* amorphous Al2O3 surface bearing 7.2 OH groups per nm², reaction [C2H3O2]* + MoCl5 → Cl* + [C2H3O2]MoCl4* at a full inhibitor layer of acetic acid (bound by AcOH + OH* → C2H3O2* + H2O; 5.4 per nm²), 1.11 nm² supercell: optB88-vdW//r2SCAN+rVV10 (remark: not checked against measurements; one patch of a glass that a learned potential made; other bonds change too; the reference layer relaxed to a lower form; the slab has a lower form) energy of the adsorbed products relative to the separated reactants -0.25 eV